First-principles data

- Co₅Ta in #65, (100) surface plane, 5.3 Å film: r²SCAN+rVV10 E_vac − E_F 4.53 eV